Calculated properties

DFT (r2SCAN) predicts that Al4AsSb3 (R3m) (on the lattice of Ga4AsSb3) has a mean nearest-neighbour distance of 2.577 angstrom and an average distance from the Al site to its 4 nearest neighbors of 2.610 angstrom. DFT (r2SCAN) gives AgCuGa₂S₂Te₂ (C2) (at the lattice parameters of AgCuIn₂S₂Te₂) a mean nearest-neighbour distance of 2.522 angstrom and an average distance from the Ga site to its 4 nearest neighbors of 2.556 angstrom. DFT (r2SCAN) predicts that Na₂SiN₂ (C2/m) (at the lattice parameters of Na₂CN₂) has a mean nearest-neighbour distance of 1.814 angstrom and an average distance from the Si site to its 2 nearest neighbors of 1.569 angstrom. r2SCAN+rVV10 gives hexagonal boron nitride (sheared by +1.5% between the [0001] and [11̄00] axes) a mean nearest-neighbour distance of 1.444 angstrom, a shortest N–neighbor distance in the first coordination shell of 1.444 angstrom and a distance from nitrogen to the furthest atom in its first coordination sphere of 1.444 angstrom. DFT (PBEsol) gives CoCrF6 (R-3) (on the lattice of CoWF6) a mean nearest-neighbour distance of 1.883 angstrom and an average distance from the Cr site to its 6 nearest neighbors of 1.871 angstrom. DFT (r2SCAN) gives TaWMo₂As₄ (Amm2) (at the lattice parameters of TaWMo₂P₄) a mean nearest-neighbour distance of 2.468 angstrom and an average distance from the As site to its 6 nearest neighbors of 2.474 angstrom. DFT (r2SCAN) gives LaPd₂Ga (P6₃/mmc) (at the lattice parameters of ScPd₂Ga) a mean nearest-neighbour distance of 2.629 angstrom and an average distance from the La site to its 8 nearest neighbors of 2.858 angstrom. DFT (r2SCAN) gives Zn₂GaAl₂ (P2/m) (at the lattice parameters of Mg₂GaAl₂) a mean nearest-neighbour distance of 2.714 angstrom and an average distance from the Zn site to its 13 nearest neighbors of 3.038 angstrom.